DFT results

wurtzite-stannite copper magnesium tin sulfide, (010) slab by r²SCAN+rVV10 -> surface energy σ 0.37 J m⁻²
LaCoSi2 (Cmcm), (131) surface by DFT-r2SCAN -> surface energy σ 1.24 J m⁻²
MgZnScAlS5 (P3m1), (0001) surface by DFT-r2SCAN (remark: may be polar) -> surface energy σ 0.22 J m⁻²
MgMnCo3Ge (P63mc), (10-10) surface by r²SCAN+rVV10 -> surface energy σ 2.04 J m⁻²
Sr3YCu8O16 (P-4), (111) surface by DFT-r2SCAN -> surface energy σ 1.27 J m⁻²
Gd2CrNiSi4 (No. 59), (105) slab by DFT-r2SCAN -> surface energy σ 1.44 J m⁻²
Co3MoN4 (No. 160), (10-11) slab by DFT-r2SCAN (remark: perhaps lowered by a distortion) -> surface energy σ 1.87 J m⁻²
SiF4 (I-43m), (100) surface by r²SCAN+D4 -> surface energy σ 0.11 J m⁻²
LiBa2BrO6 (Fm-3m), (210) surface by DFT-r2SCAN -> surface energy σ 0.83 J m⁻²
Ni9Sn (Cmmm), (010) surface by DFT-r2SCAN -> surface energy σ 1.73 J m⁻²
Mn2CoGe (No. 119), (100) slab by DFT-r2SCAN -> surface energy σ 1.79 J m⁻²
VWFe6 (No. 187), (0001) slab by DFT-r2SCAN -> surface energy σ 2.37 J m⁻²
WFe3P2 (No. 31), (101) slab by DFT-r2SCAN -> surface energy σ 2.06 J m⁻²
ZnGe4(NH3)2S9 (No. 24), (101) slab by DFT-r2SCAN (remark: may be polar) -> surface energy σ 0.13 J m⁻²
Re2FeB (P63/mmc), (10-12) surface by DFT-r2SCAN -> surface energy σ 2.28 J m⁻²
K4CdAsP (No. 107), (101) slab by DFT-r2SCAN -> surface energy σ 0.13 J m⁻²